First-principles data

PaHg2Br4 (#12)
functional: r2SCAN+rVV10 shifted to the HSE06 gap
calculated E_onset − E_g: 0.38 eV
direct optical absorption onset E_onset at 10 μm⁻¹: 3.63 eV
α at 589 nm (direct transitions only): 3.8 per μm
ideal solar cell efficiency η (thickness L = 0.5 μm, direct absorption): 24.7 %